Simulation summary

| crystal | space group | theory | real relative permittivity (n² − k²) at 633 nm | ε2 at 633 nm |
|---|---|---|---|---|
| TaMoIr₂ | #123 | r2SCAN | 7.3 | 25 |
| Y₃Sc₂S₇ | #12 | r2SCAN | 5.1 | 0.62 |
| U₂OsC₂ | #139 | r2SCAN | 0.98 | 22 |
| SrIn₆Sn | #65 | r2SCAN | -30 | 18 |
| Zr₂Zn₂Ga | #12 | r2SCAN | 1.9 | 18 |
| La₃RhC₄ | #12 | r2SCAN | -2.6 | 9.1 |
| ScZrPd | #63 | r2SCAN | -5.8 | 22 |
| Mo2RuPd | I4/mmm | r2SCAN | -1.9 | 45 |
| Sr2CoScO6 | C2/m | r2SCAN+U | 6.3 | 5.2 |
| V5W4Al | P4/mmm | r2SCAN | -2.5 | 24 |
| BaZn6Al2 | P4/mmm | r2SCAN | -10 | 25 |
| LaRhAsF | #129 | r2SCAN | 8.4 | 13 |
| BaCa₂Ge₂ | #11 | r2SCAN | 14 | 14 |
| Y3ZrN4 | Cmmm | r2SCAN | 1.6 | 0.48 |
| ScPdSn₂ | #139 | r2SCAN | -13 | 24 |
| Sr₂Zn₃Ga₄Ge | #115 | r2SCAN | -3.2 | 21 |